Simulation summary

[LDA] GeSi3 [C2/m, No. 12], at 4 GPa: lowest zone-centre optic mode frequency (negative when imaginary) = 87.49 1/cm
[SevenNet-l3i5 (machine-learned potential)] lithium aluminum disulfide (LiAlS2) [P3m1, No. 156]: lowest zone-centre optic mode frequency (negative when imaginary) = 27.70 1/cm
[PBE+D3(BJ)] InBi [P4/nmm]: lowest zone-centre optic mode frequency (negative when imaginary) = 51.41 1/cm
[PBEsol] B1 lithium fluoride, ε_[001] = +1.6%, uniaxial: lowest zone-centre optic mode frequency (negative when imaginary) = 257.8 1/cm, mean high-frequency relative permittivity = 2.081, direction-averaged n(0) = 1.442, birefringence (n_e − n_o) = 0.004 [measured: unstrained LiF (cubic, Fm-3m): electronic permittivity 1.9, refractive index 1.3921 (single crystal, at 589 nm, 298 K)]
[PBEsol] NiCo2Si [Fm-3m]: lowest zone-centre optic mode frequency (negative when imaginary) = 188.3 1/cm
[PBEsol] B6O [R-3m], -0.8% uniaxial strain along [1-100]: lowest zone-centre optic mode frequency (negative when imaginary) = 370.6 1/cm, mean high-frequency relative permittivity = 5.826, direction-averaged n(0) = 2.414
[LDA] alpha-PbO [P4/nmm]: lowest zone-centre optic mode frequency (negative when imaginary) = 85.91 1/cm
[MACE-MPA-0 (machine-learned potential)] SrPbTi2O6 [I4mm, No. 107]: lowest zone-centre optic mode frequency (negative when imaginary) = 39.18 1/cm
[PBEsol] InAlPAs [P3m1, No. 156], -1% biaxial strain parallel to (0001): lowest zone-centre optic mode frequency (negative when imaginary) = 55.98 1/cm
[PET-OMat-S (machine-learned potential)] In2NiSn [Fm-3m, No. 225]: lowest zone-centre optic mode frequency (negative when imaginary) = -79.79 1/cm
[PBE] Li2ZrTeO6 [R3, No. 146], -1.6% biaxial strain parallel to (0001): lowest zone-centre optic mode frequency (negative when imaginary) = 164.7 1/cm, mean high-frequency relative permittivity = 4.350, direction-averaged n(0) = 2.086, birefringence (n_e − n_o) = 0.072
[rVV10] PbGeSe3 [P3m1, No. 156]: lowest zone-centre optic mode frequency (negative when imaginary) = 29.81 1/cm
[MACE-MPA-0 (machine-learned potential)] RhNiCuAl [P4mm, No. 99] (remark: doubtful: it relaxed to a cell whose proportions differ from the given one's by over 8%): lowest zone-centre optic mode frequency (negative when imaginary) = 158.2 1/cm
[PBEsol+D3(BJ)] BaSrO2 [R-3m, No. 166], -1.5% biaxial strain parallel to (0001): lowest zone-centre optic mode frequency (negative when imaginary) = 79.95 1/cm, mean high-frequency relative permittivity = 4.172
[r²SCAN] LiCa3MgB3N6 [R-3m, No. 166], +2.4% biaxial strain parallel to (0001): lowest zone-centre optic mode frequency (negative when imaginary) = 105.8 1/cm, mean high-frequency relative permittivity = 4.118, direction-averaged n(0) = 2.029, birefringence (n_e − n_o) = -0.033
[Buckingham (force field)] anatase TiO2 [I41/amd], -1.5% uniaxial strain along [001]: lowest zone-centre optic mode frequency (negative when imaginary) = 228.4 1/cm
[rVV10] MgGeO2 [P4/nmm]: lowest zone-centre optic mode frequency (negative when imaginary) = -171.6 1/cm
[PET-OMAD-S (machine-learned potential)] Ge2ZrSiN4 [I-4, No. 82]: lowest zone-centre optic mode frequency (negative when imaginary) = -264.8 1/cm
[PBEsol] CdZnO2 [P3m1], +2% biaxial strain in the (0001) plane, other dimensions held: lowest zone-centre optic mode frequency (negative when imaginary) = 72.56 1/cm
[PBEsol] Hg2SeTe [P3m1, No. 156], using the Cd2SeTe cell parameters: lowest zone-centre optic mode frequency (negative when imaginary) = 28.39 1/cm
[MACE-MPA-0 (machine-learned potential)] GdYO2 [R3m, No. 160]: lowest zone-centre optic mode frequency (negative when imaginary) = 77.51 1/cm
[MACE-MPA-0 (machine-learned potential)] Sr2HfSnO6 [Fm-3m, No. 225], at 4 GPa: lowest zone-centre optic mode frequency (negative when imaginary) = -169.9 1/cm
[Stillinger-Weber (force field)] Zn2HgTe3 [I-4m2, No. 119]: lowest zone-centre optic mode frequency (negative when imaginary) = 51.47 1/cm
[PET-OMAD-S (machine-learned potential)] zinc silicon nitride (ZnSiN2) [P3m1, No. 156], ε_[0001] = -0.5%, uniaxial: lowest zone-centre optic mode frequency (negative when imaginary) = 181.1 1/cm
[PET-OMAD-S (machine-learned potential)] Mg6SSe5 [Cm]: lowest zone-centre optic mode frequency (negative when imaginary) = 44.12 1/cm
[PBEsol] MgZnPI [P3m1, No. 156], at 8 GPa: lowest zone-centre optic mode frequency (negative when imaginary) = 70.47 1/cm
[PBEsol] Zr3Si3N8 [P-6], on the lattice of Ge3Si3N8: lowest zone-centre optic mode frequency (negative when imaginary) = -442.7 1/cm
[PW91] antifluorite magnesium plumbide, ε_[001] = -1.5%, uniaxial: lowest zone-centre optic mode frequency (negative when imaginary) = 167.2 1/cm
[vdW-DF-C09] CsCl-type LiAg, ε_[110] = +2%, uniaxial: lowest zone-centre optic mode frequency (negative when imaginary) = 343.0 1/cm
[PBE] NbP [I41md], at 4 GPa: lowest zone-centre optic mode frequency (negative when imaginary) = 183.2 1/cm
[PBE+D3(BJ)] magnesium germanium nitride (MgGeN2) [P3m1, No. 156], -2.25% biaxial strain in (0001), no Poisson relaxation: lowest zone-centre optic mode frequency (negative when imaginary) = 147.5 1/cm
[PBEsol] magnesium sulphide (MgS) [P6_3mc, No. 186], -1.5% biaxial strain parallel to (11-20): lowest zone-centre optic mode frequency (negative when imaginary) = 57.22 1/cm, mean high-frequency relative permittivity = 4.154, direction-averaged n(0) = 2.038 [measured: unstrained MgS (Fm-3m): refractive index 2.271 (at 589 nm, 298 K); unstrained MgS (rock salt, Fm-3m): electronic permittivity 5.1]